Computed values

LiCaLuMg13Se15S in R3m, (11-20) surface by DFT (r2SCAN) => ionization potential (IP) 4.28 eV
rhombohedral MgB2N2 in R-3m by DFT (r2SCAN) => incompressibility 259 GPa
ZnSnSbP in Cc by r2SCAN+rVV10 => total magnetic moment per atom 0.00 μB/atom
rhombohedral NaLiSn2Br3Cl3 in R3 by r2SCAN+rVV10 => average volume per atom 28.5 Å3/atom
orthorhombic Lu3S4 in Cmmm, (021)-oriented surface by DFT (r2SCAN) => surface energy γ 0.60 J m⁻²
cubic Cs8SnSb4 in Fd-3m by DFT (r2SCAN) => average volume per atom 53.2 Å3/atom
Mg3Te2I2 in P-3m1 by r2SCAN+rVV10 => volumetric mass density 4.67 g/cm^3, energy above the convex hull of competing phases 15 meV/atom, cohesion energy 3.01 eV per atom
Lu2Co3Ni in P4332 by DFT (r2SCAN) => formation enthalpy -0.24 eV per atom
hexagonal Rb3LuGe2O7 in P63/mmc by r2SCANh => calculated E_gap 4.78 eV
Hf3Ni3AlGeAs in C2221 by DFT (r2SCAN) (remark: with spin-orbit coupling) => energy above the convex hull of competing phases 42 meV/atom
ferroselite (FeSe2), (120)-oriented surface, ISPIN = 1 by DFT (r2SCAN) (remark: may be polar) => surface energy γ 1.26 J m⁻²
hexagonal CoPd3 in P63/mmc by DFT (r2SCAN) => formation enthalpy 0.02 eV per atom
rhombohedral PrAgO2 in R-3m by r2SCAN+rVV10 (remark: 4f moments left out) => total magnetic moment per atom 0.00 μB/atom
hexagonal MoOsB4 in P-6m2 by DFT (r2SCAN) => total magnetic moment per atom 0.00 μB/atom
monoclinic SbAsTe3 in C2/m, temperature: 300 by Boltzmann equation in r2SCAN+rVV10 => isotropic average of the lattice thermal conductivity tensor at 300 K (Boltzmann transport, r2SCAN meta-GGA) 1.16 W m⁻¹ K⁻¹, κ_lat along the lowest-conductivity axis (T = 300 K, BTE, r²SCAN) 0.63 W m⁻¹ K⁻¹, anisotropy factor κ_lat(max)/κ_lat(min) at T = 300 K from the BTE with the r2SCAN meta-GGA 2.87, mean relative spectral width of the phonon modes at 300 K from Boltzmann transport theory at the r²SCAN level 3.54 %, Wigner coherence term as a fraction of the total lattice thermal conductivity at 300 K (r2SCAN, Boltzmann transport) 12.08 %
tetragonal MnCo3 in P4/mmm by phonons alone in PBEsol, with the spins held in order, at 300 K => electron-phonon resistivity ρ_e-ph at T = 300 K 8.75 μΩ-cm, electron MFP for e-ph scattering ℓ_e-ph(300 K) 18.0 nm